Computed values

We ran HSE06 at r2SCAN's lattice on a defect pair of C substituting for Si and B substituting for Si in quartz (silicon dioxide) [P3221] (charge 0, C1 symmetry, local vibrational mode: the 2nd highest of 6) (remark: its lab check passed, but had no case like this) and found that its harmonic wavenumber ν̃ is 1392 cm^-1.
When cubic SiC (3C, F-43m) with 3.7% of the carbon atoms replaced by tin (1.8×10²¹ cm⁻³) (periodic array of neutral dopants, at the undoped r2SCAN lattice, no spin-orbit coupling) is calculated with HSE06 on r2SCAN geometries (remark: not checked against measurements; the valence band edge is ill-defined), the calculated mean energy of the lowest impurity band in the gap (above the valence band edge) is 0.10 eV, the calculated bottom of the lowest impurity band in the gap (above the valence band edge) is -0.17 eV, the calculated top of the lowest impurity band in the gap (above the valence band edge) is 1.54 eV, the filling of the lowest impurity band in the gap is 100 %, the share on Sn of the lowest impurity band in the gap is 41 % and the share on Sn's neighbors of the lowest impurity band in the gap is 25 %.
When the reaction Zn(acac)* → Zn* + acac* on Cu(111) (acac: acetylacetonate) is calculated with r2SCAN+rVV10//rev-vdW-DF2 (remark: the same calculation in rev-vdW-DF2 missed its lab check), the transition-state energy relative to the adsorbed reactant is 0.96 eV.
When TS2 for cleavage of the Mo–O bond of the MoO3 model cluster MoO2(OH)-OMoO2OH by H3PO4 in water (3 further explicit waters, etchant at 1 mol/L, a path on which the metal first binds the new group; at this point: Mo-O breaks) is calculated with ωB97M-V/SMD//B3LYP-D4, the Mo-O Wiberg bond order (bond to the leaving group) is 0.05, the net atomic charge of the molybdenum centre from intrinsic atomic orbitals is 1.96 e and the IAO-derived partial atomic charge on the O being displaced is -0.75 e.
We ran RPBE//r2SCAN+rVV10 on the reaction APTES → Si(OEt)2(C3H8N)* + OEt* (APTES = (3-aminopropyl)triethoxysilane) on clean W(110) (1.13 nm² cell) (remark: not checked against measurements) and found that its energy of the adsorbed products relative to the separated reactants, with surface annealing is -0.85 eV.
We ran PBEsol on r2SCAN+rVV10 geometries on free-standing wz-ZnO(10-10) (bulk space group P6_3mc, thickness of 6 cation layers) (at +2% biaxial strain, bare) (remark: not checked against measurements) and found that its specific surface energy (mean of both faces, relative to the equally strained crystal) is 0.91 J m⁻², its energy relative to the bulk wurtzite (P63mc) phase without strain is 174.6 meV per cation, its energy of the equally strained crystal that it was cut from relative to the bulk wurtzite (P63mc) phase without strain is 9.0 meV per cation and its magnitude of the vacuum-level offset between the two faces is 0.01 eV.
We ran r2SCAN+rVV10 on the reaction Mo(cht)(CO)3 → Mo(cht)(CO)2* + CO (Mo(cht)(CO)3 = tricarbonyl(cycloheptatriene)molybdenum) at a full inhibitor layer of butanal (bound by butanal → C4H8O*; 0.9 per nm²) on amorphous Si3N4, surface groups: 4.3 NH2/nm² + 4.3 NH/nm² (1.16 nm² cell) (remark: not checked against measurements; an unconfirmed saddle; its edge-sharing tetrahedra may be unusually reactive; one patch of a glass that a learned potential made; the slab has a lower form) and found that its ΔE‡ relative to the separated reactants is 0.47 eV, its Ea from the adsorbed state is 1.40 eV and its inhibitor-induced shift in transition-state energy (inhibited minus uninhibited surface, each at its best site) is -0.10 eV.
We ran DFT (LDA) on P21/c HfO2 with 6.25% of the cations replaced by Sc, charge-balanced by O vacancies at 1.56% site concentration (clamped to the polar phase's (001) plane at -3% biaxial strain, in its own lowest orientation, one quasi-random Hf30Sc2O63 cell) (remark: not checked against measurements) and found that its mean static relative permittivity at constant strain is 16.3, its static permittivity normal to the film at fixed strain, with its long axis along the film's normal and its twofold axis in the film's plane is 14.3, its mean electronic dielectric constant is 5.01, its smallest principal value of εr^S (static) is 14.0, its ε2^S (static, ε1^S ≤ ε2^S ≤ ε3^S, principal values) is 17.0 and its largest eigenvalue of the static dielectric tensor at fixed strain is 18.0.
We ran HSE06 (partly with r2SCAN force constants) + T-matrix and Boltzmann transport on Ge substituting for Al in alpha-aluminium oxide [R-3c] (charge +1, no free-carrier scattering, 1e20 defects/cm³, 300 K, relaxation-time approximation) (remark: the same calculation in r2SCAN missed its lab check on dopants that give free carriers; the defect's scattering is probably a little low) and found that its phonon frequency at 50% cumulative lattice thermal conductivity is 4.5 THz and its phonon mean free path at 50% cumulative thermal conductivity is 50 nm.
When an H atom (neighbours Ga at 1.53 Å (which has 3 O); nearest O at 2.35 and 2.49 Å) at interstitial H (charge -1; as H on metal; nearest metals Ga at 1.5 Å, Ga at 2.5 Å, Zn at 2.8 Å, Ga at 3.3 Å and Ga at 3.4 Å) in amorphous InGaZnO4 with a low mass density of 5.53 g cm⁻³ is calculated with DFT-r2SCAN (remark: such values missed their lab check, which had only other elements; a learned potential made the glass; usually not the lowest form at this charge; includes a lasting rearrangement of the glass), the ²H quadrupole coupling C_Q (eQV_zz/h) is 0.084 MHz and the quadrupole asymmetry parameter η is 0.11.
We ran DFT-r2SCAN on a Ga atom (bonded to 4 O; 2.76 Å from the defect) at an O vacancy holding one H (charge -1; as H on metal; the missing O was bonded to 3 Ga; nearest metals Ga at 1.7 Å, Ga at 1.9 Å, Ga at 2.3 Å, Ga at 3.4 Å and Ga at 3.6 Å) in amorphous Ga2O3 (remark: such values missed their lab check; a learned potential made the glass; metals trap two of the electrons, and in HSE06 such forms are almost never as stable as charge +1) and found that its ⁷¹Ga quadrupolar coupling constant C_Q is 20.5 MHz and its quadrupole asymmetry parameter η is 0.54.
When thermal ALD of NiAl on Al/Ni-terminated NiAl(110) from Ni(EtCp)2, then Al(N(CH3)2)3, then H2 (doses: 10 Pa for 2 s then 100 Pa for 10 s then 100 Pa for 10 s, with 5 s purges) is calculated with a mean-field microkinetic model on rev-vdW-DF2 (worse than guessing on published processes) (remark: this model missed its lab check; growth from the precursor alone may be false; the model has no sink for the precursor's carbon, so any that stays limits growth; the cycles deposit an excess of the co-reactant's metal, with solid AlN favoured), the net Al atom uptake per ALD cycle at 200 °C is 1.9 atoms/nm² and the net Ni atom uptake per ALD cycle at 200 °C is 0.11 atoms/nm².
We ran r2SCAN ΔSCF on an O atom (of a hydroxyl; neighbours Zn at 1.99 Å (which has 4 O), In at 2.23 Å (6 O), In at 2.35 Å (7 O); H at 0.969 Å; 0.97 Å from the defect) at interstitial H (charge -1; as a hydroxyl; nearest metals Zn at 2.3 Å, In at 2.6 Å, In at 2.7 Å, In at 3.0 Å and In at 3.0 Å) in amorphous 2:1:1 indium-gallium-zinc oxide (remark: a learned potential made the glass; it may ionize in a larger cell; metals trap two of the electrons, and in HSE06 such forms are almost never as stable as charge +1; without the cell's charged background, about 0.2 eV higher per unit of positive charge) and found that its XPS chemical shift ΔEb of the O 1s level relative to its mean in the defect-free film is 1.73 eV.
We ran one-shot HSE06 on r2SCAN+rVV10 orbitals and geometries on the 12-cation-layer free-standing (100) slab of NaCl-type GaN (Fm-3m) (bare) (remark: this method missed its lab check; the k-mesh can miss a band edge) and found that its ionization energy from the bulk VBM averaged over both surfaces is 5.35 eV.
When gaseous BCl(OMe)⁻ (singlet, anion of: chloro(methoxo)boron) is calculated with ωB97X-D3(BJ), the zero-point energy EZP is 1.216 eV, the lowest harmonic frequency is 118 cm^-1 and the highest harmonic vibrational frequency is 3091 cm^-1.
When the GeH2(OH)-GeH3 + F⁻ reaction in water (Ge-Ge cleavage, Ge cluster model) (3 further explicit waters, etchant at 1 mol/L, associative path) is calculated with ωB97M-V/SMD//B3LYP-D4 (remark: this method missed its lab check; no saddle was found, so a constrained structure stands in for it), the G_rel of the 1st TS (forming Ge–F bond, 25 °C, zero at separated reactants) is 99.6 kJ mol⁻¹.
We ran harmonic transition-state theory on optB88-vdW//rev-vdW-DF2 on Ta(NH)Cl* → TaNCl* + H* on the N-terminated ε-TaN(10-11) surface (remark: the same calculation in rev-vdW-DF2 missed its lab check on barriers) and found that its decadic logarithm of the forward rate coefficient in s⁻¹ at 200 °C is 5.1, its decadic logarithm of the forward rate coefficient in s⁻¹ at 300 °C is 6.5, its decadic logarithm of the forward rate coefficient in s⁻¹ at 400 °C is 7.4 and its 300 °C reverse rate constant per site at unit coverages, log10(k/s⁻¹) is 0.0.
When a freestanding HfO2 membrane with (101) faces and 8 cation layers, derived from the polar oIII polymorph (Pca2_1) (polar axis c, with 1 × (O added as a peroxide) on each face per 36 Å² cell) is calculated with r2SCAN+rVV10 (remark: not checked against measurements; only metastable; rough), the triplet–singlet energy difference (positive when the singlet is lower) is 3.5 eV.
We ran optB88-vdW//rev-vdW-DF2 on the CH3CH(CH3)CHC(CH3)CH3 adsorbate on Ru(10-11) (remark: the same calculation in rev-vdW-DF2 missed its lab check) and found that its adsorption energy (negative values indicate binding) is -1.47 eV and its E_form using CH4 gas and H2 gas as references is 3.57 eV.
We ran LAK on r2SCAN geometries on an O atom (neighbours Ga at 1.84 Å (which has 4 O), In at 2.15 Å (6 O), In at 2.22 Å (4 O); 5.13 Å from the defect) at an O vacancy (charge +1; the missing O was bonded to 1 In, 1 Ga and 1 Zn; nearest metals Zn at 2.1 Å, In at 2.4 Å, Ga at 2.4 Å, Ga at 2.6 Å and Zn at 3.2 Å) in amorphous In-Ga-Zn oxide (In:Ga:Zn = 3:2:1) (remark: a learned potential made the glass; this form is never the stable one in HSE06) and found that its atomic s spin population ρs in the PAW sphere is 0.005 electrons and its p-electron spin moment of the atom within its PAW sphere is 0.073 electrons.
We ran ωB97X-D3(BJ) on gaseous P(SH)3 (name: tris(sulfanyl)phosphine) and found that its net Hirshfeld charge on the P atom is 0.09 e and its net Hirshfeld charge of each SH group is -0.03 e.
When the reaction Ti(N(CH3)2)2CpN* + H* → Ti(N(CH3)2)CpN* + HN(CH3)2* on N/Ti-terminated TiN(100) is calculated with harmonic transition-state theory on rev-vdW-DF2 (remark: this method missed its lab check on barriers), the base-10 logarithm of the per-site forward rate constant in s⁻¹ at 200 °C and unit coverages is 3.7, the base-10 logarithm of the per-site forward rate constant in s⁻¹ at 300 °C and unit coverages is 5.4, the base-10 logarithm of the per-site forward rate constant in s⁻¹ at 400 °C and unit coverages is 6.6 and the 300 °C reverse rate constant per site at unit coverages, log10(k/s⁻¹) is -4.1.
We ran HSE06 on r2SCAN+rVV10 geometries on wurtzite AlN with Hf on 18.8% of the cation sites and compensating vacancies on 6.25% of the cation sites (stress-free, one quasi-random Al36Hf9N48 cell) (remark: this method missed its lab check) and found that its calculated band gap Eg (counting any defect levels) is 3.73 eV.
When Ru on Al's site in Al3Ti [I4/mmm] (the 2b Al site, D022 structure) is calculated with PBEsol + defect scattering theory (remark: not checked against measurements), the Tr(Δρ0)/(3c) (c → 0) is 31.8 μΩ cm per at.%.
When the gas-phase reaction TeH(NiPr2) → TeH + NiPr2 is calculated with PBE0-D3(BJ) (remark: not checked against measurements; spin-orbit coupling is treated only roughly), the bond strength as the dissociation enthalpy at T = 298 K is 155.2 kJ mol⁻¹ and the reaction entropy at a temperature of 298 K and a pressure of 1 bar is 165 J/(mol K).
When a Zn atom (bonded to 4 O; 3.95 Å from the defect) at interstitial H (charge -1; as a hydroxyl; nearest metals Zn at 2.2 Å, Ga at 2.3 Å, Zn at 2.5 Å, Zn at 2.6 Å and Zn at 2.7 Å) in amorphous GaZnO_x (Ga/Zn = 1/5) is calculated with DFT-r2SCAN (remark: such values missed their lab check; a learned potential made the glass; metals trap two of the electrons, and in HSE06 such forms are almost never as stable as charge +1; includes a lasting rearrangement of the glass), the zinc-67 quadrupolar coupling C_Q is -16.7 MHz and the quadrupole asymmetry parameter η is 0.54.
We ran r2SCAN+rVV10//rev-vdW-DF2 on the reaction H2* → 2 H* on Al-terminated θ-CuAl2(001) precovered with 9.6 Cl per nm² (1.46 nm² cell) (remark: not checked against measurements; the surface itself rearranges; the layer has a lower arrangement that the search missed; may include a further rebuilding of the surface) and found that its reaction energy for separately adsorbed reactants and products is -0.41 eV.
When an N vacancy (charge -1; 3.7 Å into the amorphous Si3N4 from the interface at the Ga face (0001) of GaN; nearest its centre are Si at 0.8 Å, Si at 1.9 Å and Si at 2.1 Å) in a stack of Si3N4 on the polar faces of GaN is calculated with PBEsol on HSE06 geometries (remark: atoms' shifts narrowly missed their lab check; one small model of the interface; includes a wider rearrangement of the stack; atoms move off their sites), the defect-induced initial-state Si 2p core-level shift for one atom 0.8 Å from the defect center is -1.23 eV, the defect-induced initial-state Si 2p core-level shift for one atom 1.9 Å from the defect center is 0.09 eV, the defect-induced initial-state Si 2p core-level shift for one atom 2.1 Å from the defect center is -0.99 eV, the defect-induced initial-state N 1s core-level shift for one atom 2.2 Å from the defect center is -0.29 eV, the defect-induced initial-state N 1s core-level shift for one atom 2.4 Å from the defect center is -0.04 eV and the defect-induced initial-state N 1s core-level shift for one atom 2.6 Å from the defect center is -0.46 eV.
We ran scalar-relativistic r2SCAN on an isolated neutral Cd–Au atom pair (lowest electronic state found, classical scattering by the repulsive part of the potential, Cd striking Au at rest, by laboratory energy) (remark: not checked against measurements) and found that its elastic stopping cross section at 157 eV is 415 eV Å², its elastic stopping cross section at 471 eV is 814 eV Å², its elastic stopping cross section at 1571 eV is 1560 eV Å² and its elastic stopping cross section at 4712 eV is 2640 eV Å².
We ran ωB97M-V//ωB97X-D3(BJ) on the dissociation of an isolated GeFCl2 molecule into GeFCl and Cl⁻ upon capture of a free electron (remark: not checked against measurements) and found that its thermochemical onset at 0 K is -1.84 eV.
When the gas-phase reaction Si(CH3)3(OCH3) + Si(OH)(OSiH3)3 → Si(CH3)3(OSi(OSiH3)3) + CH3OH (second reactant: a molecular model of a lone silanol; surface modeled: silica) is calculated with transition-state theory with Eckart tunneling on PBE0-D3(BJ)//ωB97X-D3(BJ) (remark: not checked against measurements), the common logarithm of the high-pressure limiting rate coefficient in cm³ molecule⁻¹ s⁻¹ at 100 °C is -30.2, the common logarithm of the high-pressure limiting rate coefficient in cm³ molecule⁻¹ s⁻¹ at 200 °C is -27.5, the common logarithm of the high-pressure limiting rate coefficient in cm³ molecule⁻¹ s⁻¹ at 300 °C is -25.8 and the common logarithm of the high-pressure limiting rate coefficient in cm³ molecule⁻¹ s⁻¹ at 400 °C is -24.5.
When Mo(CO) adsorbed on Mo(111) is calculated with rev-vdW-DF2, the minimum Mo(ads)-Mo(surf) bond distance is 2.50 Å, the d_min(C–Mo), adsorbate C to surface Mo is 2.26 Å, the d_min(O–Mo), adsorbate O to surface Mo is 2.29 Å, the r(Mo–C) within the adsorbate is 1.97 Å and the r(C–O) within the adsorbate is 1.26 Å.